Calculated properties

Within r²SCAN, a 2D slab of Ga1 In3 S1 Se3 (ε$_{biax}$ = +2.4% in plane) (remark: doubtful) is found to have an ionisation energy of 6.09 eV.